Computed values

Cs2CaMgBi2 (space group P-4m2); HSEsol; theoretical bandgap energy 1.09 eV
RuAgCu₂, thin (112̄0)-oriented layer, roughly 8 Å in thickness, outermost Ag sites occupied by Mg; hybrid DFT (HSE06); theoretical bandgap energy 0.00 eV